Calculated properties

rutile (TiO₂), Mg-for-Ti substitution paired with a H interstitial defect, charge state 0, total spin 1/2, approximate point group C1; DD-PBE0 on HSE06 geometries (remark: this charge is never the stable one); summed spin population Σρ(H) 0.00 electrons; summed spin population Σρ(Mg) 0.00 electrons; summed spin population Σρ(O) 1.06 electrons; summed spin population Σρ(Ti) -0.06 electrons
zircon (ZrSiO₄), La-for-Zr substitution paired with a H interstitial defect, q = +2, S = 1, approximate C1 symmetry; r²SCAN on HSE06 geometries (remark: the defect's images may have set the spin's place); summed spin population Σρ(H) 0.00 electrons; summed spin population Σρ(La) 0.01 electrons; summed spin population Σρ(O) 2.06 electrons; summed spin population Σρ(Si) -0.03 electrons; summed spin population Σρ(Zr) -0.04 electrons
monoclinic HfO₂, W-for-Hf substitution paired with a H interstitial defect, q = -1, S = 1, approximate C1 symmetry; hybrid DFT (HSE06); summed spin population Σρ(H) 0.07 electrons; summed spin population Σρ(Hf) 0.06 electrons; summed spin population Σρ(O) 0.39 electrons; summed spin population Σρ(W) 1.47 electrons
HfZrO₄ in Pc, Ti-for-Hf substitution paired with a H interstitial defect, ferroelectric orthorhombic phase with alternating (001) planes of Hf and Zr, q = 0, S = 1/2, near-C1 symmetry; PBEsol on HSE06 geometries; summed spin population Σρ(H) 0.01 electrons; summed spin population Σρ(Hf) 0.01 electrons; summed spin population Σρ(O) 0.10 electrons; summed spin population Σρ(Ti) 0.83 electrons; summed spin population Σρ(Zr) 0.05 electrons